r2SCAN+rVV10//rev-vdW-DF2 predicts that NH$_3$* → NH$_2$* + H* on EtCp-precovered Ru(10-15) (1.8 EtCp/nm²) (simulation cell of 1.69 nm² in the surface plane) (remark: the same calculation in rev-vdW-DF2 missed its lab check on clean surfaces' barriers; the clean surface's cell may differ in width) has a change in apparent activation energy relative to the clean surface, both measured from the gas phase of 0.37 eV.
optB88-vdW//rev-vdW-DF2 gives the reaction Ir(C2H4)2(Cp)* + H* → Ir(C2H4)2* + CpH* on Ir(211) precovered with 5.5 H per nm² (simulation cell of 1.82 nm² in the surface plane) (remark: the same calculation in rev-vdW-DF2 missed its lab check on clean surfaces' barriers; the clean surface was searched harder than the layer; an earlier saddle may be higher; the clean surface's cell may differ in width; the clean surface's value is doubtful) a change in apparent activation energy relative to the clean surface, both measured from the gas phase of 1.12 eV.